A Ti–Ga defect pair (Ti_Si–Ga_Si) in 4H-SiC (P63mc, #186) was studied in HSE06 hybrid DFT (remark: shallow levels aren't counted), where its most positive stable charge state equals 0 e and its q_min (most negative stable charge) equals -1 e.